ordered InAs₀.₇₅Sb₀.₂₅ [P3m1, no. 156] / PET-OMat-S (machine-learned potential) (remark: without LO-TO splitting) / highest phonon wavenumber at q = 0 (without LO–TO splitting) 201 1/cm
RbHgAuS₂ [Cmme, no. 67] / HSE06 (remark: without LO-TO splitting) / highest phonon wavenumber at q = 0 (without LO–TO splitting) 335 1/cm
AuCu₄Ag [F4̄3m, no. 216] / PET-OMat-S (machine-learned potential) (remark: without LO-TO splitting) / highest phonon wavenumber at q = 0 (without LO–TO splitting) 322 1/cm
CdMgZnSSe2 [Cc], +1.5% uniaxial strain along [010] / PBEsol (remark: without LO-TO splitting) / highest phonon wavenumber at q = 0 (without LO–TO splitting) 332 1/cm
TaMoSe3Te [P3m1] / r2SCAN+D3(BJ) (remark: without LO-TO splitting) / highest phonon wavenumber at q = 0 (without LO–TO splitting) 313 1/cm
KPbSeI [R3m, no. 160] / PBEsol (remark: without LO-TO splitting) / highest phonon wavenumber at q = 0 (without LO–TO splitting) 137 1/cm
CSi₂Ge₂ [Cm, no. 8] / PET-MAD-S 1.6 (machine-learned potential) (remark: without LO-TO splitting) / highest phonon wavenumber at q = 0 (without LO–TO splitting) 742 1/cm
CaSr4 [R-3m] / PET-OMAD-S (machine-learned potential) (remark: without LO-TO splitting) / highest phonon wavenumber at q = 0 (without LO–TO splitting) 122 1/cm
A15 Cr3Pt [Pm-3n], at 3 GPa / r2SCAN (remark: without LO-TO splitting) / highest phonon wavenumber at q = 0 (without LO–TO splitting) 262 1/cm
Ga₄N₃As [Pmm2, no. 25] / r2SCAN (remark: without LO-TO splitting) / highest phonon wavenumber at q = 0 (without LO–TO splitting) 606 1/cm
Sr₄PBiO [I4mm, no. 107] / r2SCAN (remark: without LO-TO splitting) / highest phonon wavenumber at q = 0 (without LO–TO splitting) 320 1/cm
ordered Ga₀.₆Al₀.₄As₀.₂Sb₀.₈ [R3m, no. 160], uniaxial [0001] strain of -2.4%, laterally clamped / r2SCAN (remark: without LO-TO splitting) / highest phonon wavenumber at q = 0 (without LO–TO splitting) 345 1/cm